Computed values

| crystal | symmetry | case | theory | calculated smallest direct gap [eV] |
|---|---|---|---|---|
| AlBAs2 | R3m | (11-20) surface, 9.3 Å film | GLLB-SC | 1.459 |